Task: estimate the r2SCAN result for Ir₅Lu₆Li₂₅ (P4/mmm, no. 123) (wavelength: 633, thickness: 10).
Answer: least plasma energy over polarisations 2.35 eV, ratio of the second-greatest to the greatest of the three principal plasma energies 1, reflectance at 633 nm 74 %, plasmonic quality −ε1/ε2 at 633 nm 1.79, lightness L* 85 and redness a* 0.00

Q: What does r2SCAN give for Cu₃SrO₄ (Pmmm, no. 47)?
A: The least plasma energy over polarisations is 0.34 eV, the share of sunlight that a flat surface absorbs is 51 %, the plasmonic quality −ε1/ε2 at 633 nm is 0.70, the reflectance at 633 nm is 38 % and the transmittance of daylight through a film 10 nm thick is 88 %.

Q: What does r2SCAN give for NaW2O6 (P4/mmm)?
A: The least plasma energy over polarisations is 4.51 eV, the share of sunlight that a flat surface absorbs is 41 %, the plasmonic quality −ε1/ε2 at 633 nm is 1.59, the reflectance at 633 nm is 58 %, the transmittance of daylight through a film 10 nm thick is 98 % and the contrast of the reflectance between polarisations at 633 nm is 1 points.

Task: estimate the r2SCAN result for Ga₂Hg₃Mg₆ (Ibam, no. 72).
Answer: least plasma energy over polarisations 4.11 eV and ratio of the second-greatest to the greatest of the three principal plasma energies 0.89

Q: What does PBE give for Ga₂Pt₂Y (I4/mmm, no. 139) (wavelength: 633, thickness: 10)?
A: The least plasma energy over polarisations is 5.31 eV, the reflectance at 633 nm is 68 %, the plasmonic quality −ε1/ε2 at 633 nm is 1.12, the lightness L* is 73, the redness a* is 20 and the yellowness b* is 4.

Task: estimate the PBEsol result for InMg₂ (I4₁/amd, no. 141) (wavelength: 300, thickness: 10).
Answer: least plasma energy over polarisations 5.81 eV, reflectance at 300 nm 88 %, plasmonic quality −ε1/ε2 at 300 nm 4.94, lightness L* 95, redness a* 0.00 and yellowness b* -1

Q: What does PBEsol give for RhTe (rhodium monotelluride) (Pm-3m, no. 221) (wavelength: 633, thickness: 10)?
A: The least plasma energy over polarisations is 7.10 eV, the reflectance at 633 nm is 50 %, the plasmonic quality −ε1/ε2 at 633 nm is 0.00, the lightness L* is 77, the redness a* is 4 and the yellowness b* is -10.

Task: estimate the r2SCAN result for Pd₄Mg₃LiSb₄ (P-43m, no. 215).
Answer: least plasma energy over polarisations 6.21 eV, share of sunlight that a flat surface absorbs 30 %, plasmonic quality −ε1/ε2 at 633 nm 3.43, reflectance at 633 nm 82 % and transmittance of daylight through a film 10 nm thick 84 %

Q: What does r2SCAN give for AlScB₄ (P6/mmm, no. 191)?
A: The least plasma energy over polarisations is 5.15 eV, the share of sunlight that a flat surface absorbs is 48 %, the plasmonic quality −ε1/ε2 at 555 nm is 0.00, the reflectance at 555 nm is 22 %, the transmittance of daylight through a film 10 nm thick is 61 % and the contrast of the reflectance between polarisations at 555 nm is 9 points.

Q: What does r2SCAN give for Os₂LaSi₂ (I4/mmm, no. 139) (wavelength: 633, thickness: 10)?
A: The least plasma energy over polarisations is 3.47 eV, the reflectance at 633 nm is 35 %, the plasmonic quality −ε1/ε2 at 633 nm is 0.00, the lightness L* is 68, the redness a* is -4 and the yellowness b* is -1.

Q: What does r2SCAN+rVV10 give for GaYO (P4/nmm, no. 129)?
A: The least plasma energy over polarisations is 0.81 eV, the share of sunlight that a flat surface absorbs is 31 %, the plasmonic quality −ε1/ε2 at 1064 nm is 5.95, the reflectance at 1064 nm is 71 %, the transmittance of daylight through a film 10 nm thick is 74 % and the contrast of the reflectance between polarisations at 1064 nm is 74 points.

Q: What does r2SCAN+rVV10 give for YBrF (P4/nmm, no. 129)?
A: The least plasma energy over polarisations is 0.06 eV, the share of sunlight that a flat surface absorbs is 65 %, the plasmonic quality −ε1/ε2 at 1550 nm is 0.17, the reflectance at 1550 nm is 52 % and the contrast of the reflectance between polarisations at 1550 nm is 1 points.

Task: estimate the PBEsol result for HgCu₂Sr₂ (R-3m, no. 166) (wavelength: 555, thickness: 10).
Answer: least plasma energy over polarisations 3.15 eV, ratio of the second-greatest to the greatest of the three principal plasma energies 1, reflectance at 555 nm 63 %, plasmonic quality −ε1/ε2 at 555 nm 1.06, lightness L* 83 and redness a* 3

Q: What does r2SCAN+rVV10 give for CsLuCl3 (P63/mmc)?
A: The least plasma energy over polarisations is 1.23 eV, the share of sunlight that a flat surface absorbs is 71 %, the plasmonic quality −ε1/ε2 at 633 nm is 0.00 and the reflectance at 633 nm is 34 %.

Q: What does r2SCAN give for ReMoO₆ (Fm-3m, no. 225)?
A: The least plasma energy over polarisations is 4.82 eV, the share of sunlight that a flat surface absorbs is 47 %, the plasmonic quality −ε1/ε2 at 633 nm is 0.00, the reflectance at 633 nm is 3 %, the transmittance of daylight through a film 10 nm thick is 90 % and the contrast of the reflectance between polarisations at 633 nm is 0 points.

Task: estimate the PBEsol result for PbTlPd (F-43m, no. 216) (wavelength: 633, thickness: 10).
Answer: least plasma energy over polarisations 7.21 eV, reflectance at 633 nm 81 %, plasmonic quality −ε1/ε2 at 633 nm 1.64, lightness L* 91, redness a* -2 and yellowness b* 9